Computed values

Calculations on an O atom (bonded to 3 Al at 1.70 to 1.87 Å; 2.5 Å from the defect's centre; 3.1 Å into the amorphous Al2O3 from the interface) at an O vacancy (charge 0; 3.5 Å into the amorphous Al2O3 from the interface) in a stack of Ge(001)–Al2O3 interface with HSE06 (remark: one small model of the interface) yield an oxygen partial atomic charge (IAO scheme, ground state) of -0.91 e.
With RPBE//r2SCAN+rVV10, we obtain for the etch step Cl(g) → Cl (on its neighbour Si), with the surface's Si-Si parted (the first reaction of Cl• near the Si-Si back bond of (*Si)2(*SiH)SiCl) on Si(100)-(2×1), with one H on each dimer atom (1.18 nm² cell) (remark: r2SCAN+rVV10 missed its lab check on barriers; a barrierless path may exist; another bond may react more easily; its electronic state is in doubt; semilocal DFT tends to lower or remove radicals' barriers; the etchant has already bound at the start; the path was followed in a higher electronic state; the saddle may be that of another motion; without the halogen atom's spin-orbit coupling) an energy of the TS referenced to the separated reactants of -1.08 eV.
Calculations on the gas-phase oxidative-addition pathway from RuCl4 + HI to RuHCl4I with ωB97X-V (remark: spin-contaminated; a species has a lower, rearranged form) yield an I–H distance in the product (broken bond) of 2.64 Å, an I–H Mayer bond order in the product (broken bond) of 0.04, a Ru–I internuclear separation for the product's new bond of 2.78 Å, a Mayer bond order (MBO) of the newly formed Ru–I bond in the product of 0.72, a Ru–H internuclear separation for the product's new bond of 1.55 Å and a Mayer bond order (MBO) of the newly formed Ru–H bond in the product of 0.83.
Calculations on the reaction GaH(g) + H* → GaH2* (insertion in a surface bond) at a surface N atom on AlN(000-1) with adsorbed H (H on 3 of every 4 surface atoms, 1.00 nm² slab cell) with r2SCAN+rVV10 yield a Bader charge on the reacting N atom in the transition state of -2.25 e, a Bader charge on the reacting H atom in the transition state of -0.02 e and a Bader charge on the reacting Ga atom in the transition state of 0.84 e.
Calculations on S trapped at a vacancy of Pt in PtAl2 [Fm-3m] (S next to 8 Al, including the vacancy's formation, S taken from H2S with release of H2, removed Pt referred to the pure element) with PBEsol on rescaled r2SCAN geometries (remark: not checked against measurements) yield an energy of solution ΔE_sol (ZPE not included) of 1.22 eV and an impurity solution energy after r2SCAN zero-point correction of 1.11 eV.
Calculations on an O atom (bonded to C and Si) of intact adsorbed SiPh(OMe)3 on clean Mo(110) (adsorbed at an areal density of 0.65/nm²) with RPBE ΔSCF on r2SCAN+rVV10 geometries (remark: not checked against measurements; the hole is probably overscreened in this small cell; a charge-transfer final state, so the main line may lie higher) yield a core-level O 1s binding-energy shift (relative to O bonded to C and Si in gaseous SiPh(OMe)3, after adding the adsorbate-free surface's work function) of -0.14 eV.
With RPBE on rescaled r2SCAN geometries, we obtain for the substitutional Mn-F pair (both on Cu sites) in copper (Cu) [Fm-3m] (supercell of 108 sites, pair 4.59 Å apart on sites 4.37 Å apart, no host atom adjacent to both) (remark: the same calculation in r2SCAN missed its lab check on indium's pairs in Cu and Ag) a pair binding energy (positive when binding is favorable) of 0.022 eV.
With rev-vdW-DF2, we obtain for the band of the skeletal bend at N bonded to two C and two Ru (mixed with the Ru-C stretch of CH2 bonded to N and Ru; one mode per cell) at the reacting site after the step NMe2* → MeN=CH2* + H* (earlier: NMe2 is adsorbed alone) on clean Ru(0001) (1.0 nm² supercell) (remark: such values missed their lab check in r2SCAN+rVV10; the product may have lower forms) a harmonic vibrational frequency of 568 cm⁻¹.
With HSE06 ΔSCF on HSE06+D3(BJ) geometries, we obtain for an O atom (bonded to 1 O at 1.44 Å and 3 Hf at 2.30 to 2.32 Å; 1.4 Å from the defect's centre; 3.2 Å into the amorphous HfO2 from the interface) at an O dangling bond (backed by one Hf) (charge +1; 2.5 Å into the amorphous HfO2 from the interface) in a stack of amorphous HfO2 on single-layer WS2 (remark: atoms' shifts narrowly missed their lab check; one small model of the interface; atoms move off their sites) a core-level shift (CLS) of O 1s from its mean binding energy inside the pristine (defect-free) amorphous HfO2 of 2.80 eV.
With RPBE//r2SCAN+rVV10, we obtain for the reaction Mg (adatom) + In (top layer) → Mg (top layer) + In (adatom) (an adatom's exchange into the top layer) on clean (11-20) face of InN (surface cell area 1.40 nm²) (remark: not checked against measurements) a reverse reaction barrier, largest minimum-to-saddle-point rise of 1.69 eV.
Calculations on the reaction Ga* + 3 Hdmae(g) → Ga vacancy holding 3 H + Ga(dmae)3(g) (dmae = 2-dimethylaminoethoxide) at a top Ga atom (originally bonded to 3 O) on bare beta-Ga2O3(010) (surface unit cell of 1.37 nm²) with ωB97M-V//r2SCAN+rVV10 (remark: r2SCAN+rVV10 missed its lab check on which materials etch; the surface is metastable, as it has a lower form) yield an overall reaction energy per removed atom of -3.51 eV.
Calculations on Pb on Zn's site in ZnTe [F-43m] with DD-RSH-CAM yield a zero-phonon line (ZPL) for electron capture at q = +1 of 1.95 eV, a reorganisation energy λ for electron capture by a centre of charge +1 of 0.28 eV, a mean phonon energy of the q → q − 1 electron-capture transition with q = +1 of 15 meV, a classical nonradiative multiphonon (NMP) barrier for electron capture in charge state +1 of 2.54 eV, an emission peak energy for radiative electron capture in charge state +1 of 1.68 eV and a PL band width W(300 K) for electron capture by the +1 state of 0.29 eV.